Computed values

Task: estimate the PBE0 result for Cd$_{6}$S$_{3}$SeTe$_{2}$ [P3m1].
Answer: calculated largest E$_{g}$ near the Fermi energy 1.503 eV and calculated HOMO-LUMO gap 1.503 eV